C2 Ga1 In1 Sc4 in P6̄m2, No. 187; PBEsol; formation energy: -0.6 eV/atom
Hg2 Mg2 S2 Se1 Te1 in Cm, No. 8; PBEsol; formation energy: -0.7 eV/atom
Co1 Fe1 Ni1 in I4mm, No. 107; MACE-MPA-0 (machine-learned potential); formation energy: 0.0 eV/atom
Al3 In2 P4 Sb1 in Cm, No. 8; r²SCAN; formation energy: -0.5 eV/atom
Sb1 Sc1 Se3 in P2₁/m, No. 11; SCAN+rVV10 (remark: doubtful: it includes the strain energy of another functional's geometry); formation energy: -1.1 eV/atom
Bi2 Cr1 In1 O6 in R3, No. 146; r²SCAN; formation energy: -1.7 eV/atom
C4 Hf2 Ta1 V1 in I4/mmm, No. 139; PET-OMat-S (machine-learned potential); formation energy: -0.7 eV/atom
Y4ZrTiZn6 in C2/m; PBEsol; formation energy: -0.2 eV/atom